Simulation summary

Crystal, Symmetry, System, Method, Result
TaCoTe2, P21/c, at 3 GPa, r²SCAN+D3(BJ), longest distance from Co to its first shell of neighbours 2.865 Å; change in volume -6.191 %
orthorhombic NbIrCo2, "Amm2, #38", under uniaxial strain of +2% in the [010] direction, DFT (r2SCAN), longest distance from Co to its first shell of neighbours 2.914 Å; mean transverse strain -0.534 %
Co2PtSiGe, Amm2, at 6 GPa, DFT-PBEsol, longest distance from Co to its first shell of neighbours 2.783 Å; change in volume -3.159 %
ZrIrCo, Imma, -0.5% biaxial strain in the (010) plane, DFT (r2SCAN), longest distance from Co to its first shell of neighbours 2.509 Å; strain normal to the (010) plane 0.362 %
orthorhombic Ta4CoCu3Al4, "Amm2, #38", at a pressure of 5 GPa, DFT (r2SCAN), longest distance from Co to its first shell of neighbours 2.876 Å; change in volume -2.488 %
orthorhombic MnCoB2, "Pmc21, #26", at a pressure of 6 GPa, DFT-PBEsol, longest distance from Co to its first shell of neighbours 2.123 Å; change in volume -1.892 %
orthorhombic SiCoGe, "Pnma, #62", under uniaxial strain of +2% in the [010] direction, DFT (r2SCAN), longest distance from Co to its first shell of neighbours 2.538 Å; mean transverse strain -0.587 %
orthorhombic Ta3Co5, "Cmmm, #65", -, DFT (r2SCAN), longest distance from Co to its first shell of neighbours 2.755 Å